h-MgO, Mg_{i}^{0}, periodic cell with 32 atoms | DFT-PBE | largest displacement of a host atom 0.201 Å